{"compound": "(110) TaSi2C3 surface", "space_group": "Cmc2_1", "system": "14.7 Å film", "method": "r²SCAN", "work function [eV]": 3.47}
{"compound": "(010) WMo2Ge6 surface", "space_group": "Immm", "system": "12.3 Å film", "method": "r²SCAN", "work function [eV]": 4.51}
{"compound": "Ag4Cu", "space_group": "C2/c", "system": "(001) surface, 6.9 Å film", "method": "HSE06", "work function [eV]": 4.43}
{"compound": "Sc2SbBi", "space_group": "Pbcm", "system": "(100) surface, 8.3 Å film", "method": "optB88-vdW", "work function [eV]": 4.29}
{"compound": "(001) UPt surface", "space_group": "Cmcm", "system": "9.9 Å film", "method": "LDA", "work function [eV]": 4.02}
{"compound": "(10-10) BaRuV2O8 surface", "space_group": "P-3m1", "system": "14.3 Å film", "method": "PBEsol", "work function [eV]": 4.35}
{"compound": "(100) Ti3B4 surface", "space_group": "Immm", "system": "4.5 Å film", "method": "r²SCAN", "work function [eV]": 3.95}
{"compound": "NiAgSe3", "system": "slab cut parallel to the (010) plane, about 12 Å thick (on the ordered crystal's own axes), with Te for the outermost Se", "method": "PBEsol", "work function [eV]": 4.85}
{"compound": "Ca8Rh", "space_group": "Fm-3m", "system": "(111) surface, 19.1 Å film", "method": "HISS", "work function [eV]": 2.90}
{"compound": "HfPtPb", "system": "slab cut parallel to the (110) plane, about 11 Å thick, with Si for the outermost Pb", "method": "r²SCAN", "work function [eV]": 4.10}
{"compound": "TiSn4S5Se5", "system": "S-site P (site 1 of 5) in a sheet, 1 in 10", "method": "LDA", "work function [eV]": 6.11}
{"compound": "Sn3CuO4", "system": "O-site P (next to 4 Sn) in a sheet, 1 in 16", "method": "HSE06", "remark": "doubtful", "work function [eV]": 5.07}
{"compound": "Au2Ag7Ga2", "space_group": "C2/m", "system": "(110) surface, 4.6 Å film", "method": "LDA", "work function [eV]": 4.64}
{"compound": "(11-20) Hf2C surface", "space_group": "R-3m", "system": "6.5 Å film", "method": "mBEEF", "work function [eV]": 3.32}
{"compound": "(100) MnFeAl2 surface", "space_group": "I-4m2", "system": "7.2 Å film", "method": "r²SCAN", "work function [eV]": 4.39}
{"compound": "(10-10) TaIrRh surface", "space_group": "P6_3/mmc", "system": "15.2 Å film", "method": "rMS-RPBEl", "work function [eV]": 3.77}